{"formula": "orthorhombic Te2SO7(010)/hexagonal cadmium selenide (10-10)", "xc": "r²SCAN+rVV10", "work of separation [J m-2]": 0.13, "minimum interfacial distance [Å]": 3.15, "interface dipole (ID) [eV]": -0.20}
{"formula": "cubic YIr2(110)/cubic lead selenide (110)", "xc": "r²SCAN+rVV10", "remark": "this method failed a lab check: work of separation", "work of separation [J m-2]": 1.99}